First-principles data

CaZn2IrO6 in C2/c; r²SCAN shifted to the HSE06 gap; refractive index n (λ → ∞): 2.58; optical dielectric constant: 6.64; refractive index n (λ = 589 nm): 3.63; birefringence Δn at long wavelengths: 0.149; birefringence at 589 nm: 0.373; photon energy at which the direct absorption coefficient reaches 1 μm⁻¹: 1.94 eV
Ru3 Y2 Zr1 in Cmmm; r2SCAN; volume-normalized absorption cross section of a small nanosphere in water (400–700 nm): 15 μm²/μm³; volume-normalized absorption cross section of a small nanosphere in water (700–1350 nm): 7.7 μm²/μm³
Ba2RhAuZn6 in Fm-3m; r2SCAN; reflectance at 450 nm: 57 %; reflectance at 550 nm: 45 %; reflectance at 633 nm: 43 %; reflectance at 650 nm: 42 %
MnIrAsO6 in P-31c; r²SCAN+U; mean net atomic charge of Mn from Bader analysis: 1.71 e; mean net atomic charge of Ir from Bader analysis: 2.00 e; mean net atomic charge of As from Bader analysis: 2.79 e; mean net atomic charge of O from Bader analysis: -1.08 e